DFT results

CO on bare Ge(111)-(2×2) featuring adatoms and rest atoms, coverage 0.60 per nm², reacted: its C on 2 Ge, inserted into a surface bond, and in the surface 1 Ge-Ge bond opened | RPBE-D3//r2SCAN+rVV10 (remark: the same calculation in r2SCAN+rVV10 missed its lab check; other products may be lower) | reactive chemisorption energy, gas-phase reference (negative = exothermic) -0.17 eV
RuO4 adsorbed on bare GaN(10-10), coverage 1.01 per nm², reacted: split into RuO3 (on Ga and N) and O (on Ga), 1 Ru-O bond opened | rev-vdW-DF2//r2SCAN+rVV10 (remark: not checked against measurements; other products may be lower) | reactive chemisorption energy, gas-phase reference (negative = exothermic) -1.89 eV